Calculated properties

compound & case & functional & remark & Al 2p3/2 BE (vs. E_vac of the adsorbate-free surface, one-point calibration to experiment) [eV] \\
\hline
Si(100)-(2×1), with one OH and one H on each dimer, and every OH on the same side of the row & Al atom (in C6H19AlN3; bonded to 3 N, and to O of the surface) of reacted Al(NMe2)3 (turned into C6H19AlN3 (with H from the slab, on O)), coverage 0.85 per nm² & PBEsol ΔSCF on r²SCAN+rVV10 geometries & its lab check passed, but had no case like this; the surface is metastable, as it has a lower form; its calibration, in a metal, may not carry over; other products may be lower & 77.83 \\